Calculated properties

PET-MAD-S 1.6 (machine-learned potential) predicts that the As_Ge defect (site 2 of 6) in ordered Ge0.6Si0.4 in P1 (1-in-18 replacement) has a substitutional energy of 0.33 eV. PET-OMat-S (machine-learned potential) predicts that the Ag_Cd defect (site 1 of 3) in BeCd3S6Zn2 in P3m1 (1-in-9 replacement) has a substitutional energy of 1.40 eV. r²SCAN gives the C_N defect in GeMgN2 in R-3m (1-in-14 replacement) a substitutional energy of 3.79 eV. MACE-MPA-0 (machine-learned potential) gives the Bi_Sn defect (next to 3 Si and 1 Sn) in ordered Sn0.25Ge0.375Si0.375 in P1 (1-in-8 replacement) a substitutional energy of 0.57 eV. LDA predicts that Ga substituting for Si (site 2 of 2) in GeSi3O8 in Cmmm (1 in 6) (remark: doubtful: it includes the strain energy of another functional's geometry) has a substitutional energy of 4.68 eV. MACE-MPA-0 (machine-learned potential) predicts that In substituting for Sn in vacancy-ordered double perovskite Cs2SnCl6 in Fm-3m (1 in 4) has a substitutional energy of 0.38 eV. PBEsol predicts that the Sb_Se defect in ordered Cd0.75Zn0.25Se in P-43m (1-in-16 replacement) has a substitutional energy of 2.25 eV. LDA gives the La_Ba defect in trigonal BaSi2 in P-3m1 (1-in-9 replacement) (remark: doubtful: it includes the strain energy of another functional's geometry) a substitutional energy of -0.38 eV.